Simulation summary

Compound & Symmetry & Case & Method & Remark & Result \\
\hline
In2TeP & Imma, No. 74 & at 2 GPa & LDA & - & D(E) averaged from about 0.2 eV below to about 0.2 eV above EF 0.192 states/eV per atom \\
Pb2Cd2AgAu & F222, No. 22 & - & AM05 & doubtful & D(E) averaged from about 0.2 eV below to about 0.2 eV above EF 0.362 states/eV per atom \\
SnMnCu2O4 & I-42m, No. 121 & - & PBE+U & doubtful & D(E) averaged from about 0.2 eV below to about 0.2 eV above EF 0.159 states/eV per atom; near-EF spin polarization 62.06 % \\
Mn3S2Se & I-4m2, No. 119 & -1.2% biaxial strain in the (001) plane & LDA & not the ground state; doubtful & D(E) averaged from about 0.2 eV below to about 0.2 eV above EF 0.199 states/eV per atom; near-EF spin polarization -26.07 % \\
PdPt2Co3 & P4/mmm, No. 123 & - & PBE & - & D(E) averaged from about 0.2 eV below to about 0.2 eV above EF 1.098 states/eV per atom; near-EF spin polarization -68.05 %; maximum spin magnetic moment on a single atom 1.899 μB \\
ZrSeTe & - & two-dimensional crystal, +1.6% uniaxial strain in its plane, at right angles to a shortest lattice vector, other dimensions held & PBEsol & - & D(E) averaged from about 0.2 eV below to about 0.2 eV above EF 0.249 states/eV per atom; energy relative to the unstrained structure 0.892 meV/atom; σ2D (uniaxial, tensile positive) 0.679 N/m \\
TaZrC2 & P4/mmm, No. 123 & - & PBEsol & - & D(E) averaged from about 0.2 eV below to about 0.2 eV above EF 0.283 states/eV per atom; mean carrier speed at the Fermi energy 7.520 10⁵ m/s; Voigt–Reuss–Hill shear modulus 206.7 GPa; modulus of elasticity (Hill average) 500.7 GPa; elastic stiffness constant C11 546.9 GPa; elastic stiffness constant C12 199.4 GPa \\
Ga2PSb & P3m1 & +2% biaxial strain in the (0001) plane & r2SCAN+D3(BJ) & - & D(E) averaged from about 0.2 eV below to about 0.2 eV above EF 0.040 states/eV per atom \\